DFT results

Crystal	System	Theory	Remark	Result
the reaction SiH3CH2CHCH2* → CH2CHCH2* + SiH3* on Si-terminated IrSi(011) (axes b < a < c)	-	RPBE//rev-vdW-DF2	it probably has a faster way to split	energy of the transition state relative to the gas-phase reactant 1.34 eV
H-covered Si(001)-2×1, with one Sb atom as the first atom's partner in its dimer	reaction H* + H* → H2(g) (recombinative desorption) at neighbouring atoms of two dimers in one row (Si-H and Si-H), no H on Sb, 2.36 nm² cell	transition-state theory on r2SCAN+rVV10	this method missed its lab check on barriers	log10 of the rate constant of crossing the barrier in s⁻¹ (400 °C) -3.2; log10 of the rate constant of crossing the barrier in s⁻¹ (600 °C) 0.8; log10 of the rate constant of crossing the barrier in s⁻¹ (800 °C) 3.3; log10 of the rate constant of crossing the barrier in s⁻¹ (1000 °C) 5.0
an isolated pair of neutral Sn and Hf atoms	lowest electronic state found, relative to the separate atoms	scalar-relativistic r2SCAN	not checked against measurements; lacks spin-orbit coupling, which matters here	interaction energy (1.8 Å apart) 8.611 eV; interaction energy (2 Å apart) 2.234 eV; interaction energy (2.2 Å apart) -0.716 eV; interaction energy (2.4 Å apart) -1.846 eV
an isolated pair of neutral Ne and Ti atoms	lowest electronic state found, relative to the separate atoms	scalar-relativistic Hartree-Fock	not checked against measurements	interaction energy (2.6 Å apart) 0.385 eV; interaction energy (2.8 Å apart) 0.275 eV